Calculated properties

At the r2SCAN+SOC level, ScSe (space group P63/mmc, hexagonal) shows a mean density of states in a window of roughly ±0.4 eV centred on E_F of 0.495 states/eV per atom.

At the N12 level, Cu2LuLaO5 (space group Cm, monoclinic) (remark: doubtful: it includes the strain energy of another functional's geometry) shows a mixing enthalpy with respect to C2/m La2Cu2O5 and C2/m Lu2Cu2O5 of 11.52 meV/atom.